Compound	Case	Method	Remark	Result
InGaZnO₄ in a low-density amorphous state at 4.75 g/cm³	O atom (bonded to 2 In and 1 Zn; 2.85 Å from the defect) at interstitial H (charge +1; as a hydroxyl; nearest metals Ga at 2.6 Å, In at 2.8 Å, Ga at 2.9 Å, Zn at 3.0 Å and Zn at 3.4 Å)	r²SCAN	such values missed their lab check; a learned potential made the glass; the sign means little, as η is near 1	nuclear quadrupole coupling constant C_Q of ¹⁷O -5.46 MHz; electric field gradient asymmetry parameter 0.91
a-InGaZnO (In:Ga:Zn = 5:1:6)	O atom (bonded to 1 In and 3 Zn; 3.01 Å from the defect) at interstitial H (charge -1; as a hydroxyl; nearest metals Zn at 2.3 Å, Zn at 2.4 Å, Zn at 2.8 Å, Zn at 2.8 Å and In at 2.8 Å)	LAK on r2SCAN geometries	such values missed their lab check; a learned potential made the glass; it may ionize in a larger cell; metals trap two of the electrons, and in HSE06 such forms are almost never as stable as charge +1; includes a lasting rearrangement of the glass; the sign means little, as η is near 1	nuclear quadrupole coupling constant C_Q of ¹⁷O -2.60 MHz
a-InGaZnO (In:Ga:Zn = 1:1:2)	O atom (bonded to 1 In and 3 Zn; 3.27 Å from the defect) at an O vacancy (charge 0; the missing O was bonded to 1 In, 1 Ga and 2 Zn; nearest metals Ga at 1.7 Å, Zn at 1.7 Å, In at 1.8 Å, Zn at 2.3 Å and In at 3.4 Å)	LAK on r2SCAN geometries	such values missed their lab check; a learned potential made the glass	nuclear quadrupole coupling constant C_Q of ¹⁷O 3.41 MHz
amorphous In-Ga-Zn oxide (In:Ga:Zn = 3:1:2)	O atom (bonded to 2 Ga and 2 Zn at 1.87 to 2.14 Å), defect-free, quenched sample 5	r²SCAN	such values missed their lab check; a learned potential made the glass	nuclear quadrupole coupling constant C_Q of ¹⁷O 3.40 MHz; electric field gradient asymmetry parameter 0.67